DFT results

| Compound | Symmetry | Case | Theory | Calculated minimum direct energy gap [eV] |
|---|---|---|---|---|
| CH3N3O2S | No. 2 | under uniaxial strain of +3% in the [001] direction, other dimensions fixed | vdW-DF3-opt1 | 4.388 |